| Formula | Symmetry | System | Functional | Calculated VBM–CBM gap [eV] |
|---|---|---|---|---|
| Ag1 Ga1 Ti2 | Fm-3m | keeping the Sc2AgGa lattice | r2SCAN | 0.00 |